When Fe2CoPt (R3m, no. 160) is calculated with EAM (force field), the minimum optical phonon frequency ω_min at the Γ point (imaginary modes negative) is 61.33 cm^-1.